Computed values

At the r2SCAN with semicore states level, an O atom (bonded to 1 Ga and 2 Zn at 1.83 to 2.05 Å) in a-InGaZnO4 (quenched sample no. 6, free of defects) (remark: such values missed their lab check; a learned potential made the glass) shows a ¹⁷O NMR quadrupolar coupling parameter C_Q of 3.86 MHz.

At the DFT-PBEsol level, the band of the O-H stretch of hydrogen-bonded OH bonded to Si (one mode per cell) at the reacting site after the step O-H* + RuCp2 → O-Ru(C5H5)* + CpH on α-cristobalite SiO2(101) surface with 4.9 single silanol groups per nm² (1.6 nm² per periodic cell) (remark: not checked against measurements; the product may have lower forms) shows an infrared intensity I_⊥ (per cell, field perpendicular to the surface plane) of 30 km/mol.